Computed values

- Ag2Ba3Ge3 (space group Cmcm, no. 63): r²SCAN per-atom electron population of the occupied Ge(4p) states 3.6, Ge 4p-band center vs. EF (occupied states) -1.64 eV